## aluminum antimonide in #216, (1 0 0) surface plane, 18.5 Å thick slab, stepped cleavage, 6.18 × 6.18 Å surface cell, Al atom 1.64 Å below the topmost atom
DFT-r2SCAN results
remark: the clean faces are a reconstruction, which may need heat to form; may depend on the slab's thickness
Bader effective charge Q: 1.62 e
closest Al-Sb contact: 2.695 Å

## zinc telluride in #216, (1 1 1) surface plane, stepped cleavage, slab 21.2 Å thick, in-plane lattice vectors of 8.65 and 8.65 Å at 60° to each other, tellurium atom 0.16 Å deeper than the top atom of one face
DFT-r2SCAN results
remark: may depend on the slab's thickness
Bader effective charge Q: -0.58 e
closest Te-Zn contact: 2.614 Å

## BZO in #221, (1 1 0) surface plane, cubic perovskite, 17.8 Å slab, stepped surface, 5.95 × 8.41 Å surface cell, O atom 2.30 Å below the outermost atom
DFT-r2SCAN results
Bader effective charge Q: -1.42 e
closest O-Zr contact: 2.094 Å

## disilicon dinitride oxide in #36, (1 0 0) surface plane, sinoite structure, axes c < b < a, 17.8 Å slab, a cut that shares one atomic plane's atoms between the two sides, with O outermost on both sides, reconstructed in a cell of 7.33 × 7.33 Å at 97°, on one of the slab's two faces, for the Si atom 1.22 Å below the outermost atom
DFT-r2SCAN results
remark: may depend on the slab's thickness; the clean faces are a reconstruction, which may need heat to form; the slab may have begun to change phase, so it may depend on the thickness
Bader effective charge Q: 3.09 e
closest Si-O contact: 1.688 Å

## zinc(II) selenide in #216, (1 1 1) surface plane, stepped cleavage, slab 19.6 Å thick, in-plane lattice vectors of 8.02 and 8.02 Å at 60° to each other, selenium atom 0.10 Å deeper than the top atom of one face
DFT-r2SCAN results
remark: may depend on the slab's thickness
Bader effective charge Q: -0.84 e
closest Se-Zn contact: 2.479 Å

## niobium monocarbide in #225, (1 1 1) surface plane, stepped cleavage, slab 15.5 Å thick, in-plane lattice vectors of 6.34 and 6.34 Å at 60° to each other, niobium atom 1.83 Å deeper than the top atom of one face
DFT-r2SCAN results
remark: r2SCAN probably overstates the clean faces' magnetism; may depend on the slab's thickness
Bader effective charge Q: 1.51 e
closest Nb-C contact: 2.073 Å

## indium(III) phosphide in #216, (1 1 1) surface plane, stepped cleavage, slab 20.5 Å thick, in-plane lattice vectors of 8.35 and 8.35 Å at 60° to each other, phosphorus atom 1.29 Å deeper than the top atom of one face
DFT-r2SCAN results
remark: may depend on the slab's thickness
Bader effective charge Q: -0.94 e
closest P-In contact: 2.594 Å

## PbS in Fm-3m, (111) surface, 17.3 Å slab, with a stepped cut in a cell of 8.45 × 8.45 Å at 60°, on one of the slab's two faces, for the Pb atom 1.55 Å below the outermost atom
DFT-r2SCAN results
remark: may depend on the slab's thickness
Bader effective charge Q: 0.97 e
closest Pb-S contact: 2.705 Å

## molybdenum phosphide in #187, (10-10) surface plane, WC prototype, 16.8 Å slab, cleavage at the 1.87 Å gap between planes, asymmetric P/Mo termination, surface cell 6.36 Å by 6.47 Å after reconstruction, P at a depth of 0.73 Å from the outermost atom of the Mo-terminated side
DFT-r2SCAN results
remark: r2SCAN probably overstates the clean faces' magnetism
Bader effective charge Q: -0.79 e
closest P-Mo contact: 2.402 Å